wet-chemical scission of the yttrium silicate model compound Y(OH)2(H2O)–OSi(OH)3 at its Y–O linkage by HF combined with H3O⁺ in aqueous medium, 3 further explicit waters, etchant at 1 mol/L, its parts already together, a path on which the metal first binds the new group
functional: ωB97M-V/C-PCM//B3LYP-D4
remark: this method missed its lab check; the change with temperature is unreliable; the metal has fewer neighbors than in many solids, so may react far more easily than its film; the metal may hold too few waters; ωB97M-V's barriers on metals are below measured ones; forms with a further bridge, which can be much lower, were left out
log10 of the per-bond transition state theory rate in s⁻¹ at 80 °C with 1 M preformed etchant complex: 1.8